First-principles data

Calculations on o-Hf0.5Zr0.5O2 (Pca2₁, polar) (+3% biaxial strain relative to the polar phase's (111) plane, lowest-energy orientation for this phase, one Hf16Zr16O64 SQS cell) with DFT-PBEsol (remark: not checked against measurements) yield a shortest cell edge in the pseudocubic setting of 5.099 Å, a pseudocubic lattice parameter b_pc, with a_pc ≤ b_pc ≤ c_pc of 5.103 Å and a longest pseudocubic lattice parameter of 5.314 Å.
Calculations on atomic Cl adsorbed on Ni-terminated δ-Ni2Si(100) (axes b < a < c) with RPBE//rev-vdW-DF2 (remark: the same calculation in rev-vdW-DF2 missed its lab check) yield a ΔE_ads (negative for stable adsorption) of -3.08 eV and a ΔE_f [HCl(g)/H2(g) reference] of -0.88 eV.
With DFT-r2SCAN, we obtain for F_i defect in amorphous In-Zn oxide, cation ratio In:Zn = 1:5 (site occupied as fluoride at defect charge -1, F bound 1.94 Å from Zn and 2.31 Å from In, electron chemical potential at the CBM, ½F2 reference state) (remark: a learned potential made the glass; not checked against measurements; one site in one model) an energy of formation for charge state -1 of -3.28 eV.
With ωB97M-V/SMD//B3LYP-D4, we obtain for hydrolysis of Si(OH)3–OSi(OH)3 (a cluster mimicking SiO2) at the Si–O bond promoted by HF(aq) (3 extra explicit H2O, [etchant] = 1 M, associative pathway) (remark: this method missed its lab check) a ΔE‡_elec(gas) contribution to ΔG‡ (25 °C) of 8.2 kJ mol⁻¹, a contribution of implicit solvation to the free energy of activation at 25 °C of 9.6 kJ mol⁻¹, a ΔZPE‡ at 25 °C of 5.6 kJ mol⁻¹, a thermal enthalpy component of the free energy barrier at 25 °C of -9.9 kJ mol⁻¹ and a ΔG‡ − ΔH‡ at 25 °C (entropic term, −TΔS‡) of 77.0 kJ mol⁻¹.
With r²SCAN+rVV10, we obtain for thiophene adsorbed on bare Rh(111) (molecular adsorbate, areal density 1.01 nm⁻²) (remark: at best metastable, as a reacted form is lower in r2SCAN+rVV10) a distortion energy of the surface on adsorption of 0.39 eV, a deformation energy of the adsorbate of 1.04 eV, an E_int between the deformed adsorbate and surface of -4.42 eV and a change in nonlocal dispersion energy on adsorption of -0.64 eV.
With r²SCAN+rVV10, we obtain for RuCpEt(CO)2 adsorbed on amorphous SiO2 with 4.1 OH per nm² (coverage 0.69 per nm², intact) (remark: one small patch, and a learned potential made the glass; the surface is metastable, as it has a lower form) a q_ads (Bader, net) of 0.02 e and a vacuum energy level shift on adsorption of -0.36 eV.
Calculations on oxygen vacancy (V_O) in amorphous indium gallium zinc oxide with In:Ga:Zn = 1:3:2 (E_F at the CBM, referenced to ½O2) with HISS (remark: a learned potential made the glass; not checked against measurements) yield a spread (σ) between samples of the lowest formation energy plus long-range migration barrier, charge +2 of 0.16 eV.
With DFT-r2SCAN, we obtain for an In atom (bonded to 5 O; to 6 O without the defect; 3.45 Å from the defect) at interstitial H (charge +1; as a hydroxyl; nearest metals Zn at 2.3 Å, Zn at 2.6 Å, In at 2.6 Å, In at 2.6 Å and Ga at 2.8 Å) in a-InGaZnO (In:Ga:Zn = 5:1:3) (remark: not checked against measurements; a learned potential made the glass; without the cell's charged background, about 0.2 eV higher per unit of positive charge; with the core hole its sign may differ) an initial-state ΔBE(In 1s) vs. the In mean in the defect-free film of 0.28 eV and an initial-state ΔBE(In 1s) vs. the same atom without the defect of -0.04 eV.
With ωB97X-D3(BJ), we obtain for the pre-reactive complex of the abstraction ZnCl2 + CH3 → ZnCl + CH3Cl in the gas phase (spin-1/2 state) an entropy with respect to the infinitely separated reactants (298 K, 1 bar) of -89.8 J/(mol K), a zinc–carbon interatomic distance for the additional bond joining the reactants of 2.42 Å, a Mayer bond order of the additional Zn–C bond between the two reactants of 0.33, a Hirshfeld fragment charge (first reactant) of -0.12 e and a spin density summed over the first reactant's atoms of 0.21.
Calculations on a free-standing 1.09 nm thick (110) film of Ir (space group Fm-3m) (8 atomic layers, with 9.5 F atoms/nm² adsorbed in an ordered layer on the top face, 300 K, current along [1-10], by projection on atomic spheres) with DFT-r2SCAN (remark: magnetic here, unlike the bulk, perhaps spuriously; functionals differ widely on its moments) yield a fraction of the ballistic conductance carried by the adsorbed F atoms of 1.5 %, a fraction of the ballistic conductance carried by layer 1 from the top of 13.5 %, a fraction of the ballistic conductance carried by layer 2 from the top of 12.8 %, a fraction of the ballistic conductance carried by layer 3 from the top of 9.9 %, a fraction of the ballistic conductance carried by layer 4 from the top of 11.7 % and a fraction of the ballistic conductance carried by layer 5 from the top of 11.2 %.
Calculations on a neutral Ne atom interacting with a neutral Kr atom in vacuum (lowest electronic state found, relative to the separated-atom limit) with scalar-relativistic PBE0 (remark: the same calculation in r2SCAN missed its lab check on noble gases' repulsion below 80 eV) yield a V(r = 0.15 Å) of 11866.7 eV, a V(r = 0.2 Å) of 6942.1 eV, a V(r = 0.25 Å) of 4401.5 eV, a V(r = 0.3 Å) of 2893.2 eV, a V(r = 0.35 Å) of 1969.7 eV and a V(r = 0.4 Å) of 1387.0 eV.
Calculations on oxygen on the carbon site paired with a silicon monovacancy in 4H-carborundum (on a hexagonal C lattice site and a quasi-cubic Si lattice site, total spin moment 2 μB in the 0 charge state and 1 μB in the -1 charge state) with DFT-HSE06 (remark: such barriers missed their lab check, and real ones can be far lower) yield a Marcus barrier height for electron trapping at the defect with charge 0 of 0.53 eV and a non-radiative hole-capture barrier by Marcus theory, starting from charge state -1 of 2.02 eV.